Simulation summary

| formula | case | theory | remark | result |
|---|---|---|---|---|
| hydroxylated α-cristobalite SiO2(101) (single silanols, 4.9 OH/nm²) | band of the O-H stretch of hydrogen-bonded OH bonded to Si (the lower in wavenumber of 2 such; one mode per cell) at the reacting site after the step O-H* + Hf(OMe)4 → O-Hf(OMe)3* + MeOH, 1.6 nm² surface cell | rev-vdW-DF2 | not checked against measurements; the product may have lower forms | IR band intensity per simulation cell (electric field along the surface normal) 170 km/mol |
| β-Si3N4(0001) with 6.0 NH2/nm² and 6.0 NH/nm² | band of the symmetric N-H stretch of NH2 bonded to Hf and Si (one mode per cell) at the reacting site after the step N-H* + Hf(NMe2)4 → N-Hf(NMe2)3* + HNMe2, 1.5 nm² surface cell | r2SCAN+rVV10 | not checked against measurements; the product may have lower forms | IR band intensity per simulation cell (electric field along the surface normal) 0.0 km/mol |
| bare Si(001) slab with the (2×1) reconstruction | band of the antisymmetric Si-Cl stretch of Cl bonded to Si (one mode per cell) at the reacting site after the step SiH2Cl2(g) → SiHCl2* + H* (at the two atoms of one dimer (bare Si and bare Si)), 2.4 nm² surface cell | rev-vdW-DF2 | not checked against measurements; the product may have lower forms | IR band intensity per simulation cell (electric field along the surface normal) 0.1 km/mol |
| hydroxyl-covered (0001) face of alpha-Al2O3 with 15.3 bridged OH groups/nm² | band of the antisymmetric C-H stretch of CH3 bonded to Si (4 modes per cell) at the reacting site after the step O-H* + SiMe2(NMe2)2 → O-SiMe2(NMe2)* + HNMe2, 1.4 nm² surface cell | rev-vdW-DF2 | not checked against measurements; the product may have lower forms | IR band intensity per simulation cell (electric field along the surface normal) 4.5 km/mol |
| hydroxylated m-HfO2(-111) surface (OH coverage: 2.3 nm⁻² terminal, 2.3 nm⁻² bridging) | band of the O-H stretch of OH bonded to Hf (one mode per cell) at the reacting site before the step O-H* + MoO2Cl2 → O-MoO2Cl* + HCl, 1.3 nm² surface cell | PBEsol | not checked against measurements | IR band intensity per simulation cell (electric field along the surface normal) 11 km/mol |
| otherwise H-covered Ge(001)-2×1, with its top layer of Si | band of the bend of SiH bonded to two Ge (mixed with the bend of H bonded to two Si; the lower in wavenumber of 2 such; one mode per cell) at the reacting site after the step Cl* + H* → HCl(g) (with both atoms from the first of two neighbouring top atoms that aren't dimerised (SiH-Cl and SiH-H); each site atom also has an outer H), 2.6 nm² cell | r2SCAN+rVV10 | not checked against measurements; this method's intensities are noisy on Si and Ge, and weak ones by twofold or more; the product may have lower forms | IR band intensity per simulation cell (electric field along the surface normal) 0.6 km/mol |
| AlN(10-10) fully covered with Al–NH2 and N–H groups (one adsorbate per top-layer Al or N) | band of the bend of NH bonded to three Al (the 3rd highest in wavenumber of 3 such; 2 modes per cell) at the reacting site after the step N-H* + HfCl4 → N-HfCl3* + HCl, 0.9 nm² surface cell | HSE06-D3(BJ) | not checked against measurements; the product may have lower forms | IR band intensity per simulation cell (electric field along the surface normal) 6.4 km/mol |
| adsorbate-free Ru(0001) | band of the in-plane vibration of H bonded to three Ru (the lower in wavenumber of 2 such; one mode per cell) at the reacting site before the step NMe2* + H* → HNMe2 (earlier: HNMe2 dissociates at a bond to H), 1.0 nm² surface cell | r2SCAN+rVV10 | not checked against measurements | IR band intensity per simulation cell (electric field along the surface normal) 0.0 km/mol |
| adsorbate-free Co(0001) | band of the rock of CH3 bonded to C (mixed with the C-C stretch of CH3 bonded to C; one mode per cell) at the reacting site after the step EtSH → SEt* + H* (EtSH dissociates at a bond to H), 0.8 nm² surface cell | r2SCAN+rVV10 | not checked against measurements; the product may have lower forms | IR band intensity per simulation cell (electric field along the surface normal) 6.2 km/mol |
| clean Si0.75Ge0.25(001)-2×1 | band of the Si-H stretch of SiH bonded to Ge and two Si (one mode per cell) at the reacting site after the step SiH4(g) → SiH3* + H* (at the two atoms of one dimer (bare Si and bare Si)), 2.4 nm² surface cell | PBEsol | not checked against measurements; the product may have lower forms; rough, from few k-points | infrared band strength per cell, summed over the two in-plane axes 8.1 km/mol |